Computed values

At the r²SCAN+rVV10 level, a parallel-plate capacitor of wurtzite-type AlN(0001) with both W(111) plates grounded (8 cation planes thick, bcc W strained to fit the film, abrupt single-domain model, planes counted from the interface that the polarization points away from) (remark: not checked against measurements) shows an out-of-plane polar offset Δz(cation–anion) at cation plane 7 of 0.58 Å and an out-of-plane polar offset Δz(cation–anion) at cation plane 8 of 0.63 Å.
At the r²SCAN+rVV10//rev-vdW-DF2 level, the reaction CO* → C* + O* on Ni-terminated δ-Ni2Si(100) (axes b < a < c) (remark: the same calculation in rev-vdW-DF2 missed its lab check; the surface itself rearranges; a much lower path may exist) shows an activation energy from the adsorbed reactant of 2.31 eV and a transition-state energy relative to the gas-phase reactant of 0.30 eV.
According to r²SCAN+rVV10, one Kr atom in amorphous SiO2 (at one cell's bottleneck, in a ring of 7 Si and 7 O atoms, centred 2.19 Å from the nearest atom of the undisturbed glass, closest contact Kr to O 2.63 Å) (remark: a learned potential made the glass) has a jump length across the barrier of 4.2 Å, a maximum net displacement of a glass atom in the jump over the barrier of 0.2 Å, a single-jump Ea from the less stable side (coarser settings) of 1.20 eV and an activation energy for that single hop out of the deeper well (coarser computational settings) of 1.88 eV.
At the DFT (r2SCAN) level, an O atom (bonded to 2 Ga and 1 Zn; 3.91 Å from the defect) at an O vacancy holding one H (charge -1; as H on metal; the missing O was bonded to 1 Ga and 3 Zn; nearest metals Ga at 1.6 Å, Zn at 1.6 Å, Ga at 2.0 Å, Ga at 3.2 Å and Ga at 3.3 Å) in a-InGaZnO (In:Ga:Zn = 1:3:2) (remark: such values missed their lab check; a learned potential made the glass; it may ionize in a larger cell; metals trap two of the electrons, and in HSE06 such forms are almost never as stable as charge +1) shows a C_Q(¹⁷O) of 5.95 MHz and a quadrupolar asymmetry parameter ηQ of 0.81.
At the HSE06-D3(BJ)//r²SCAN+rVV10 level, the etch step HCl(g) → Cl (on 1 W) + H (on 1 O) (HCl splitting its H-Cl bond, starting over W and O) on m-WO₃(001), clean surface (1.08 nm² cell) (remark: not checked against measurements) shows a forward activation barrier starting from the adsorbed reactant of 0.20 eV, an apparent activation barrier relative to the separated reactants of -0.38 eV, a reverse activation energy of -0.03 eV and a max_(i<j) (Ej − Ei) along the reaction path of 0.22 eV.
According to LAK on r²SCAN geometries, an O atom (bonded to 3 In and 1 Zn; 3.74 Å from the defect) at an O vacancy holding two H (charge 0; as two H on metals; the missing O was bonded to 1 In and 3 Zn; nearest metals Zn at 1.9 Å, Zn at 1.9 Å, In at 2.1 Å, Zn at 2.2 Å and In at 3.6 Å) in a-InGaZnO (In:Ga:Zn = 5:1:6) (remark: such values missed their lab check; a learned potential made the glass; the sign means little, as η is near 1) has a C_Q(¹⁷O) of -1.67 MHz.
At the r²SCAN with a full core hole level, an O atom (neighbours In at 2.04 Å (which has 6 O), In at 2.06 Å (5 O), In at 2.07 Å (3 O); 3.63 Å from the defect) at an O vacancy (charge 0; the missing O was bonded to 4 In; nearest metals In at 1.8 Å, In at 2.2 Å, In at 2.3 Å, In at 2.4 Å and Ga at 3.6 Å) in amorphous In-Ga oxide (In:Ga = 3:1) (remark: such values missed their lab check; a learned potential made the glass) shows an O K-edge XAS onset shift vs. the same atom in the defect-free structure of 0.40 eV and an O K-edge XANES centroid shift (same atom, with defect minus without) of -0.05 eV.
According to DLPNO-CCSD(T)/CBS//B3LYP-D4 plus ωB97M-V/SMD solvation, the aqueous cleavage of the Si-O bond of Si(OH)2F-OSiH3 (a cluster model of SiO2) by HF (3 further explicit waters, etchant at 1 mol/L, associative path) (remark: this method missed its lab check) has a Gibbs free energy barrier at 25 °C (largest rise from the reactants or any preceding minimum) of 52.0 kJ/mol and a log10 of the pseudo-first-order Eyring rate constant per bond in s⁻¹ at 25 °C and 1 mol/L etchant of 3.7.
At the rev-vdW-DF2 level, a single indium atom substituted into the molybdenum lattice 1.4 Å beneath the (100) face (remark: this method missed its lab check on pure metals) shows a substitution energy E_sub with InH₃ gas minus 3/2 H₂ as the In reservoir and solid Mo as the Mo reservoir of -1.44 eV and a solute segregation energy (zero at the corresponding site 4.6 Å deep, negative where this site is more stable) of -0.72 eV.
According to RPBE ΔSCF on r²SCAN+rVV10 geometries, an N atom (bonded to 3 C) of gaseous N,N-dimethylpropylamine (NMe2Pr) (isolated molecule) has a N 1s BE (vs. E_vac, one-point calibration to experiment) of 404.49 eV and a XPS chemical shift of N 1s vs. N bonded to 3 H in NH₃(g) of -1.03 eV.
According to ωB97X-D3(BJ), gaseous AsH2Ph⁺ (doublet, cation of: phenylarsine) has a zero-point vibrational energy (ZPVE) of 2.924 eV.
According to r²SCAN ΔSCF on r²SCAN+rVV10 geometries, a C atom (in C5H5; bonded to H and 2 C, and to Ru of the surface; one of 4 alike) of the adsorbed product of the step RuCp2 → Ru(C5H5)* + C5H5* on clean Ru(0001) (coverage 0.99 per nm²) (remark: not checked against measurements; the product may have lower forms) has a ΔBE(C 1s) vs. C bonded to H, 2 C and Ru in RuCp2(g) after adding Φ of the adsorbate-free surface of -1.04 eV, an initial-state part of the C 1s shift (relative to C bonded to H, 2 C and Ru in gaseous RuCp2, after adding the adsorbate-free surface's work function) of 1.46 eV and a final-state (screening) part of the C 1s shift (relative to C bonded to H, 2 C and Ru in gaseous RuCp2, after adding the adsorbate-free surface's work function) of -2.50 eV.
At the RPBE on r²SCAN geometries level, Rh_Ti in a-Ti₃₈B₂₅N₃₇ (mean over sites) (remark: not checked against measurements; a learned potential made the glass; sites were chosen for an easy hop of the host's atom) shows a barrier to jump into a neighbouring Ti vacancy of 1.38 eV.
According to DFT (r2SCAN), an O atom (neighbours Zn at 1.96 Å (which has 4 O), Zn at 2.04 Å (5 O), In at 2.07 Å (5 O), Zn at 2.08 Å (4 O); 2.49 Å from the defect) at interstitial H (charge -1; as H on metal; nearest metals Ga at 1.5 Å, Ga at 2.3 Å, Zn at 2.5 Å, Zn at 3.0 Å and Ga at 3.1 Å) in a-InGaZnO (In:Ga:Zn = 1:1:4) (remark: not checked against measurements; a learned potential made the glass; usually not the lowest form at this charge; without the cell's charged background, about 0.2 eV higher per unit of positive charge; with the core hole its sign may differ) has an initial-state contribution to the O 1s binding energy shift from the average over O atoms in the defect-free film of -0.63 eV and an initial-state ΔBE(O 1s) vs. the same atom without the defect of -0.94 eV.
At the DFT (LDA) level, S-doped wurtzite Zn₀.₆₇Mg₀.₃₃O (4.17% anion substitution) (stress-free, one quasi-random Zn32Mg16O46S2 cell) (remark: not checked against measurements) shows a longitudinal sound velocity v33^D of 6.81 km/s.
At the HSE06 on r²SCAN geometries level, an O atom (neighbours Ga at 1.84 Å (which has 3 O), Zn at 1.97 Å (4 O), In at 2.11 Å (5 O), In at 2.63 Å (6 O); 2.82 Å from the defect) at an O vacancy (charge +1; the missing O was bonded to 1 In, 1 Ga and 1 Zn; nearest metals Ga at 1.7 Å, In at 2.0 Å, Zn at 2.3 Å, In at 3.2 Å and Zn at 3.4 Å) in amorphous In-Ga-Zn oxide (In:Ga:Zn = 4:2:3) (remark: a learned potential made the glass; this form is never the stable one in HSE06) shows a local s spin magnetization inside the PAW sphere of 0.003 electrons and a p contribution to the atom's net spin in its projector augmented-wave (PAW) sphere of 0.051 electrons.